Relaxed structures from a DFT study of interstitial Pt in HfZrO4 (P21)

They can include metastable forms and reference structures, such as a clean host or a free molecule. Learned potentials proposed many of the starting structures, and made any amorphous part.

A periodic cell (Hf16O64PtZr16, charge -1, net moment 1 μB), relaxed in DD-RSH-CAM with forces of up to 0.15 eV/Å left:
97
Lattice="-0.0046 0 10.5321 10.0993 0 5.2652 -0.0023 10.1551 5.266" pbc="T T T"
O 2.071 0.45 2.126
Zr 1.214 2.465 2.41
Zr 3.882 0.001 2.825
O 2.872 3.231 3.295
O 0.184 1.312 3.836
O 5.23 1.293 3.838
O 0.159 6.404 3.877
O 0.176 3.87 4.07
O 2.885 0.751 4.592
O 2.872 5.818 4.615
Hf 3.86 2.536 5.125
Hf 1.182 0.034 5.431
Hf 6.263 0.035 5.435
Hf 1.171 5.103 5.447
O 2.168 3.292 5.945
O 7.286 3.317 5.999
O 2.187 8.3 5.978
O 4.887 1.294 6.438
O 9.757 1.256 6.534
O 4.873 6.373 6.49
O 4.881 3.832 6.722
O 7.207 0.725 7.193
O 2.167 0.761 7.192
O 2.187 5.771 7.214
O 7.212 5.822 7.226
Zr 1.146 2.563 7.706
Zr 6.25 2.551 7.737
Zr 1.247 7.652 7.738
Zr 6.227 7.614 7.759
Zr 8.912 0.021 8.06
Zr 3.877 5.03 8.09
Zr 8.92 5.104 8.108
O 2.895 3.169 8.508
O 7.979 3.274 8.58
O 2.921 8.374 8.627
O 7.916 8.38 8.626
O 5.198 1.189 9.024
O 0.131 1.323 9.086
O 5.161 6.334 9.131
O 0.078 6.441 9.09
O 5.374 3.728 9.275
O 0.181 3.889 9.318
O 0.183 8.928 9.349
O 5.256 8.9 9.333
O 2.629 6.094 9.726
O 2.929 0.357 9.751
O 7.892 0.773 9.809
O 7.896 5.851 9.82
Hf 3.753 2.204 10.184
Hf 8.945 2.569 10.338
Hf 8.946 7.648 10.389
Hf 3.884 7.669 10.373
Hf 6.224 0.004 10.687
Hf 6.226 5.039 10.71
Hf 0.916 5.273 10.653
Hf 1.189 0.081 10.782
O 1.854 2.16 11.01
Pt 3.301 4.49 11.016
O 7.318 3.301 11.249
O 7.287 8.427 11.257
O 2.236 8.465 11.286
O 4.854 1.307 11.706
O 9.926 1.317 11.716
O 4.927 6.447 11.747
O 9.945 6.379 11.741
O 4.919 8.908 11.916
O 9.923 3.851 11.955
O 9.947 8.898 11.977
O 5.184 3.98 12.216
O 7.24 0.739 12.425
O 7.287 5.901 12.424
O 2.062 5.92 12.533
Zr 6.235 7.634 12.994
Zr 1.174 7.672 13.037
Zr 6.296 2.532 13.053
Zr 3.842 10.06 13.228
Zr 8.916 0.018 13.335
Zr 8.889 5.128 13.3
Zr 3.859 5.106 13.452
O 2.94 8.22 13.825
O 7.919 3.34 13.909
O 7.906 8.389 13.896
O 5.267 6.358 14.411
O 5.26 8.868 14.583
O 0.174 8.955 14.628
O 5.181 3.827 14.72
O 7.874 0.829 15.05
O 7.905 5.853 15.11
Hf 8.956 2.568 15.636
Hf 3.884 7.643 15.639
Hf 8.864 7.707 15.618
Hf 6.232 5.096 15.996
O 7.216 8.388 16.538
O 9.793 6.459 17.05
O 10.019 3.869 17.182
O 4.878 8.91 17.225
O 9.921 8.953 17.214

A periodic cell (Hf16O64PtZr16, charge -2), relaxed in DD-RSH-CAM with forces of up to 0.13 eV/Å left:
97
Lattice="-0.0046 0 10.5321 10.0993 0 5.2652 -0.0023 10.1551 5.266" pbc="T T T"
O 1.957 0.36 2.047
Zr 1.416 2.409 2.693
Zr 3.833 0.042 2.832
O 3.412 2.064 2.966
O 2.368 3.983 3.628
O 0.145 6.335 3.764
O 5.425 1.23 3.927
O 0.179 1.264 3.929
O 7.959 0.724 4.582
O 2.909 0.521 4.724
Hf 3.849 2.456 4.971
Hf 1.274 4.986 5.243
Hf 6.236 0.006 5.425
O 2.165 3.144 5.935
O 7.178 3.291 5.894
O 2.143 8.34 5.918
O 4.836 1.319 6.436
O 4.846 6.415 6.418
O 9.817 1.294 6.53
O 4.838 3.875 6.612
O 2.15 5.746 7.095
O 7.165 5.799 7.149
O 2.107 0.711 7.246
O 7.198 0.74 7.163
Zr 6.208 2.588 7.627
Zr 1.173 7.639 7.635
Zr 1.161 2.57 7.697
Zr 6.192 7.627 7.737
Zr 3.836 0.037 8.032
Zr 8.931 0.055 8.027
Zr 3.818 5.097 8.012
Zr 8.87 5.052 8.02
O 2.922 3.24 8.531
O 7.862 3.238 8.562
O 2.855 8.273 8.56
O 7.88 8.378 8.586
O 5.281 1.284 9.037
O 0.107 6.418 9.041
O 0.157 1.321 9.116
O 5.163 6.371 9.078
O 0.117 3.909 9.24
O 5.294 3.872 9.233
O 0.136 8.914 9.301
O 5.185 8.889 9.319
O 10.078 3.816 9.35
O 2.783 5.85 9.746
O 7.917 0.735 9.8
O 7.84 5.862 9.769
O 2.955 0.616 9.869
Hf 4.183 2.501 10.304
Hf 3.798 7.639 10.319
Hf 8.912 7.603 10.329
Hf 8.857 2.547 10.379
Hf 1.154 0.027 10.727
Hf 6.193 5.138 10.675
Hf 1.03 5.32 10.657
Hf 1.114 10.143 10.734
Pt 1.826 2.886 10.792
O 7.191 3.326 11.227
O 2.106 8.334 11.21
O 7.222 8.336 11.208
O 5.01 1.267 11.674
O 9.909 6.346 11.656
O 4.837 6.405 11.687
O 9.888 1.317 11.761
O 9.917 3.823 11.915
O 4.837 3.866 11.895
O 4.857 8.926 11.936
O 9.86 8.881 11.908
O 2.151 5.949 12.336
O 7.271 0.77 12.429
O 7.198 5.84 12.41
Zr 6.16 2.562 13.013
Zr 1.148 7.68 13.008
Zr 6.203 7.658 12.956
Zr 8.902 5.096 13.237
Zr 8.895 0.047 13.347
Zr 3.78 5.191 13.316
O 7.864 3.294 13.844
O 2.873 8.404 13.806
O 7.865 8.402 13.841
O 5.2 6.395 14.333
O 5.12 3.854 14.519
O 0.164 8.903 14.591
O 5.244 8.93 14.558
O 7.861 5.865 15.033
O 2.828 6.09 15.046
Hf 8.913 2.583 15.625
Hf 3.863 7.73 15.606
Hf 8.855 7.665 15.558
Hf 6.17 5.115 15.916
Hf 6.277 10.122 15.946
O 7.215 8.358 16.503
O 9.823 6.49 16.985
O 9.766 3.958 17.081
O 4.869 8.938 17.22
O 9.891 8.954 17.221

A periodic cell (Hf16O64PtZr16, charge -3, net moment 1 μB), relaxed in DD-RSH-CAM with forces of up to 0.15 eV/Å left:
97
Lattice="-0.0046 0 10.5321 10.0993 0 5.2652 -0.0023 10.1551 5.266" pbc="T T T"
O 1.938 0.307 2.094
Zr 1.446 2.358 2.692
Zr 3.847 0.031 2.828
O 3.433 2.053 2.951
O 2.385 3.956 3.673
O 0.149 6.351 3.764
O 5.422 1.224 3.931
O 0.166 1.268 3.949
O 7.945 0.72 4.582
O 2.903 0.533 4.723
Hf 3.841 2.458 4.968
Hf 1.281 4.98 5.252
Hf 6.238 0.009 5.431
Hf 1.109 0 5.471
O 7.169 3.275 5.894
O 2.156 8.343 5.914
O 2.164 3.136 5.957
O 4.825 1.321 6.438
O 4.853 6.413 6.402
O 9.747 1.281 6.565
O 4.84 3.877 6.619
O 2.158 5.749 7.098
O 7.165 5.796 7.143
O 7.168 0.723 7.179
O 2.097 0.698 7.261
Zr 6.202 2.585 7.638
Zr 1.183 7.667 7.62
Zr 1.161 2.568 7.724
Zr 6.198 7.621 7.724
Zr 3.844 0.031 8.03
Zr 8.921 0.051 8.03
Zr 3.822 5.093 8.015
Zr 8.88 5.061 8.014
O 2.926 3.232 8.528
O 7.855 3.245 8.563
O 2.871 8.281 8.559
O 7.884 8.369 8.58
O 5.279 1.288 9.043
O 0.099 6.436 9.02
O 0.112 1.316 9.093
O 5.17 6.369 9.062
O 0.148 3.918 9.239
O 5.274 3.865 9.251
O 0.133 8.921 9.302
O 5.195 8.891 9.311
O 10.074 3.835 9.351
O 2.784 5.905 9.726
O 7.908 0.739 9.802
O 7.843 5.865 9.766
O 3.021 0.535 9.864
Hf 4.117 2.489 10.315
Hf 8.927 7.615 10.329
Hf 3.807 7.653 10.317
Hf 8.867 2.551 10.376
Hf 1.176 0.095 10.735
Hf 6.201 5.122 10.669
Hf 1.064 5.38 10.651
Pt 1.784 2.933 10.867
O 7.212 3.326 11.231
O 2.103 8.343 11.203
O 7.224 8.335 11.202
O 9.92 6.349 11.648
O 5.001 1.263 11.676
O 4.842 6.392 11.66
O 9.882 1.324 11.763
O 9.926 3.827 11.922
O 4.877 3.852 11.916
O 4.856 8.914 11.924
O 9.859 8.882 11.903
O 7.261 0.769 12.424
O 7.21 5.838 12.404
O 2.143 5.984 12.351
Zr 6.2 7.64 12.949
Zr 6.17 2.557 13.014
Zr 1.14 7.706 13.015
Zr 8.915 5.099 13.236
Zr 8.884 0.046 13.345
Zr 3.749 5.151 13.29
O 2.885 8.385 13.789
O 7.864 8.387 13.834
O 7.872 3.304 13.85
O 5.193 6.371 14.306
O 5.124 3.838 14.528
O 5.263 8.913 14.542
O 0.169 8.924 14.586
O 7.859 5.865 15.033
O 2.826 6.081 15.047
Hf 8.931 2.589 15.633
Hf 3.857 7.726 15.586
Hf 8.852 7.667 15.553
Hf 6.17 5.103 15.905
Hf 6.26 10.132 15.934
O 7.216 8.366 16.496
O 9.812 6.507 16.995
O 9.735 3.977 17.053
O 4.874 8.933 17.212
O 9.885 8.967 17.213

A periodic cell (Hf16O64PtZr16, charge -4), relaxed in DD-RSH-CAM with forces of up to 0.18 eV/Å left:
97
Lattice="-0.0046 0 10.5321 10.0993 0 5.2652 -0.0023 10.1551 5.266" pbc="T T T"
O 1.929 0.282 2.099
Zr 1.447 2.334 2.647
Zr 3.856 0.032 2.82
O 3.431 2.049 2.94
O 2.368 3.931 3.704
O 0.146 6.367 3.761
O 5.415 1.219 3.931
O 0.162 1.275 3.958
O 7.931 0.716 4.581
O 2.903 0.532 4.723
Hf 3.824 2.454 4.965
Hf 1.285 4.974 5.267
Hf 6.24 0.011 5.435
Hf 1.105 0.014 5.472
O 7.174 3.267 5.897
O 2.163 8.338 5.907
O 2.164 3.129 5.979
O 4.818 1.323 6.439
O 4.857 6.409 6.385
O 9.707 1.259 6.584
O 4.846 3.88 6.624
O 2.168 5.754 7.1
O 7.162 5.792 7.139
O 7.151 0.712 7.189
O 2.096 0.689 7.278
Zr 6.204 2.586 7.643
Zr 1.193 7.682 7.609
Zr 6.199 7.612 7.712
Zr 1.17 2.562 7.767
Zr 3.855 0.029 8.031
Zr 8.913 0.044 8.036
Zr 3.828 5.087 8.018
Zr 8.883 5.068 8.015
O 2.944 3.236 8.515
O 7.85 3.244 8.566
O 2.88 8.305 8.552
O 7.885 8.361 8.574
O 5.285 1.285 9.046
O 5.171 6.369 9.048
O 0.085 6.452 9
O 0.075 1.301 9.079
O 0.169 3.932 9.258
O 5.272 3.861 9.261
O 0.13 8.929 9.307
O 5.205 8.893 9.303
O 10.051 3.865 9.376
O 2.772 5.973 9.697
O 7.904 0.735 9.807
O 7.842 5.872 9.763
O 3.06 0.496 9.87
Hf 4.081 2.482 10.332
Hf 8.933 7.62 10.333
Hf 3.814 7.673 10.313
Hf 8.879 2.55 10.381
Hf 1.193 0.144 10.728
Hf 6.209 5.11 10.666
Hf 1.101 5.442 10.654
Pt 1.791 3.003 10.888
O 7.238 3.327 11.239
O 7.223 8.334 11.197
O 2.1 8.357 11.198
O 9.929 6.345 11.638
O 4.846 6.384 11.627
O 4.998 1.258 11.684
O 9.882 1.327 11.769
O 4.936 3.839 11.938
O 9.941 3.823 11.947
O 4.853 8.907 11.92
O 9.857 8.875 11.905
O 7.255 0.767 12.418
O 7.224 5.837 12.399
O 2.135 6.035 12.36
Zr 6.189 7.615 12.948
Zr 6.189 2.551 13.025
Zr 1.13 7.732 13.023
Zr 3.691 5.071 13.236
Zr 8.926 5.098 13.24
Zr 8.87 0.042 13.343
O 2.885 8.387 13.782
O 7.858 8.376 13.829
O 7.882 3.31 13.863
O 5.187 6.346 14.28
O 5.119 3.817 14.538
O 5.27 8.898 14.531
O 0.166 8.936 14.587
O 7.855 5.865 15.034
O 2.818 6.067 15.039
Hf 8.848 7.666 15.547
Hf 3.849 7.706 15.563
Hf 8.965 2.589 15.65
Hf 6.162 5.09 15.89
Hf 6.245 10.134 15.924
O 7.217 8.37 16.491
O 9.794 6.516 17.004
O 9.73 3.967 17.071
O 4.877 8.927 17.204
O 9.879 8.976 17.207

A periodic cell (Hf16O64PtZr16, charge -1, atomic moments summing to 0.9 μB), relaxed in r2SCAN with forces of up to 0.24 eV/Å left:
97
Lattice="-0.0046 0 10.5321 10.0993 0 5.2652 -0.0023 10.1551 5.266" pbc="T T T"
O 2.112 0.58 2.042
Zr 1.17 2.501 2.428
Zr 3.905 0.045 2.827
O 2.897 3.197 3.299
O 0.182 1.296 3.84
O 5.242 1.325 3.878
O 0.184 6.38 3.872
O 0.204 3.837 4.027
O 2.882 0.741 4.609
O 7.838 0.746 4.564
O 2.868 5.742 4.582
Hf 3.883 2.583 5.081
Hf 1.174 0.015 5.407
Hf 1.148 5.116 5.424
Hf 6.192 0.048 5.457
O 2.168 3.267 5.895
O 7.242 3.297 5.953
O 2.109 7.944 6.023
O 9.742 1.205 6.524
O 4.835 1.337 6.475
O 4.84 6.423 6.454
O 4.866 3.873 6.622
O 2.134 0.66 7.244
O 7.127 0.698 7.23
O 7.191 5.804 7.189
O 2.063 5.642 7.257
Zr 1.182 2.592 7.619
Zr 6.22 2.58 7.686
Zr 6.224 7.651 7.731
Zr 1.19 7.543 7.837
Zr 3.87 5.149 8.035
Zr 8.924 5.089 8.041
Zr 8.893 0.022 8.061
O 3.027 3.338 8.518
O 7.968 3.244 8.555
O 2.917 8.341 8.587
O 7.942 8.316 8.622
O 5.139 1.333 9.171
O 0.137 6.38 9.182
O 5.238 6.421 9.152
O 0.151 3.914 9.301
O 5.38 3.935 9.258
O 0.179 8.918 9.347
O 5.246 8.942 9.333
O 7.863 0.762 9.82
O 7.937 5.834 9.817
O 2.815 5.914 9.803
Pt 1.763 1.957 10.06
Hf 8.916 2.568 10.327
Hf 4.148 2.756 10.406
Hf 8.93 7.637 10.374
Hf 3.871 7.669 10.364
Hf 6.17 0.047 10.693
Hf 1.144 5.157 10.698
Hf 6.266 5.179 10.711
O 7.229 3.295 11.195
O 2.154 8.359 11.185
O 7.242 8.374 11.227
O 2.419 3.572 11.325
O 9.926 1.291 11.627
O 4.832 6.402 11.727
O 4.822 1.357 11.755
O 9.858 6.337 11.756
O 9.854 3.825 11.884
O 4.839 8.94 11.925
O 4.959 3.927 11.957
O 9.924 8.811 12.004
O 7.175 0.767 12.435
O 2.079 5.81 12.459
O 7.198 5.816 12.452
Zr 6.245 2.611 13.025
Zr 1.159 7.641 12.975
Zr 6.225 7.655 12.996
Zr 8.845 0.002 13.27
Zr 3.801 5.14 13.327
Zr 8.909 5.113 13.339
Zr 3.836 10.102 13.377
O 3.011 8.032 13.664
O 7.894 3.328 13.893
O 7.967 8.299 13.858
O 9.98 1.431 14.144
O 5.217 6.372 14.392
O 5.403 8.894 14.523
O 5.222 3.855 14.579
O 0.207 8.931 14.601
O 7.866 5.87 15.101
O 3.181 9.762 15.32
Hf 8.925 2.516 15.617
Hf 3.864 7.705 15.554
Hf 8.887 7.666 15.63
Hf 6.187 5.125 15.947
Hf 1.287 9.819 16.135
O 7.251 8.43 16.522
O 9.856 6.376 17.011
O 9.963 3.805 17.161
O 4.889 8.942 17.215
O 9.898 8.916 17.188
